Calculated properties

crystal; symmetry; system; theory; remark; result; expt.
lead mercury selenide Pb₂Hg₃Se₅; I4̄m2; -; DFT (PBEsol); -; average electron effective mass 0.29 m_e; -
GeSi2; P3m1; -; MS2; doubtful: it includes the strain energy of another functional's geometry; formation energy from the elements 0.03 eV/atom; -
GeSb₂S₄; R3m; -; rev-vdW-DF2; -; V/N 23.3 Å^3/atom; -
Ru₂Ni intermetallic; P6̄2m; -; TPSS; -; average DOS within approximately ±0.2 eV of the Fermi level 1.163 states/eV per atom; -
Ca₃BiPO₇; I4mm; -; MACE-MPA-0 (machine-learned potential); without LO-TO splitting; maximum zone-center phonon frequency (no LO-TO splitting) 842 1/cm; -
ordered Hf₀.₂₅Zr₀.₇₅S₂; Amm2; -; r2SCAN meta-GGA; -; V/N 20.7 Å^3/atom; -
In₂SbI; P6₃mc; under biaxial strain of +1% in the (0001) plane; PET-OMat-S+D3(BJ) (machine-learned potential); -; "ΔE vs. the undeformed cell 1.105 meV per atom; avg. in-plane stress (+ = tension) 0.438 GPa"; -
K₂TaSbO₆; P4/mmm; -; PBE0@PBE; -; calculated band gap Eg 3.01 eV; -
rhombohedral KNbO3; R3m; +2% uniaxial strain along [0001]; DFT (PBE); -; "unit-cell parameter a 5.718 Å; unit cell dimension c 7.201 Å; density ρ 4.398 g cm⁻³; mean NN distance 2.070 Å; minimum distance from Nb to its nearest neighbors 1.887 Å; maximum distance from Nb to its first-shell neighbors 1.887 Å"; unstrained KNbO3 (rhombic, Amm2): density 4.64 g/cm³
V3Mn3Tl4O12; F222; -; r2SCAN meta-GGA; -; maximum atom-resolved spin moment 4.510 Bohr magnetons; -
La2WO6; I-42m; +1% biaxial strain in the (001) plane; CHGNet 0.3.0 (machine-learned potential); -; "ΔE vs. the undeformed cell 1.124 meV per atom; avg. in-plane stress (+ = tension) 1.036 GPa"; -
sodium manganese niobium oxide NaMnNbO₄; P4₃22; -; PBE+U; -; total magnetic moment per atom 0.00 μB per atom; -
YGe₂TaO₆; P4/mmm; -; DFT (PBEsol); -; "density ρ 6.088 g cm⁻³; mean NN distance 2.145 Å; unit-cell parameter a 4.113 Å; unit cell dimension c 8.239 Å; mean Y-site bond distance (CN = 6) 2.098 Å"; -
ZrWMo4N6; P3m1; +1.5% uniaxial strain along [1-100]; r2SCAN meta-GGA; -; V/N 10.4 Å^3/atom; -
lanthanum yttrium oxide LaYO₃; P3m1; cell parameters taken from LaScO₃; DFT (PBEsol); -; average electron effective mass 1.03 m_e; -
Sn₃S₂Se; P3̄m1; +1% axial strain in the [112̄0] direction; RPBE; -; calculated band gap Eg 0.00 eV; -
Mg3CdF8; Pm-3m; -; DFT (PBE); -; "lowest ω_opt(Γ) (< 0 if imaginary) -169.2 1/cm; one-third of the trace of the high-frequency dielectric tensor 2.313; mean long-wavelength refractive index 1.521; birefringence n∥ − n⊥ relative to the optic axis 0.000"; -
tin antimonide SnSb; P4/mmm; uniaxial [110] strain of +1.5%, laterally clamped; DFT (PBE); without LO-TO splitting; maximum zone-center phonon frequency (no LO-TO splitting) 104 1/cm; -
cesium zinc chloride Cs₄ZnCl₆; Im3̄m; -3% axial strain in the [001] direction; PET-OMat-S (machine-learned potential); -; V/N 43.0 Å^3/atom; -
sodium scandium hafnium oxide NaScHf₂O₆; Pmm2; -; DFT (PBE); doubtful; average electron effective mass 0.91 m_e; -
Ti₂V₂Si₃Ge; Pm; -1% axial strain in the [010] direction; PET-OMat-S (machine-learned potential); -; V/N 14.3 Å^3/atom; -
Si₃Sb₄; P31c; -; PET-OMat-S (machine-learned potential); without LO-TO splitting; maximum zone-center phonon frequency (no LO-TO splitting) 331 1/cm; -
T2-Ta₅B₂Si; -; -; r2SCAN meta-GGA; -; formation energy from the elements -0.72 eV/atom; -
Hf₂ZrSiO₈; I4̄m2; under biaxial strain of +1.5% in the (001) plane; DFT (PBEsol); -; V/N 12.3 Å^3/atom; -
ScInSi₂O₇; C2/c; -; MACE-MPA-0 (machine-learned potential); -; V/N 12.2 Å^3/atom; -
In3GaAs4; P-43m; +1.6% uniaxial strain along [111], other dimensions held; DFT (PBE); -; ΔE vs. the undeformed cell 1.831 meV per atom; -
cesium gold selenide Cs₃AuSe; P6₃/mmc; cell parameters taken from Cs₃AuS; DFT (PBEsol); -; average electron effective mass 0.56 m_e; -
TiSiC₂; P3m1; uniaxial [0001] strain of +1%, laterally clamped; DFT (PBEsol); doubtful; static εr 23.5; -
lithium silver tantalum oxide LiAgTa₂O₆; R3; under biaxial strain of -2% in the (0001) plane; DFT (PBE); -; calculated band gap Eg 2.31 eV; -
aluminum nitride AlN; -; two-dimensional structure; r²SCAN+rVV10; without LO-TO splitting; maximum zone-center phonon frequency (no LO-TO splitting) 897 1/cm; -
Ru₃Co₃Ni intermetallic; R3m; +3% axial strain in the [0001] direction; DFT (PBEsol); doubtful; total magnetic moment per atom 0.69 μB per atom; -
scandium tantalum oxide ScTaO₄; P4̄m2; at 2.5 GPa; PET-OMAD-S+D3(BJ) (machine-learned potential); -; V/N 10.1 Å^3/atom; -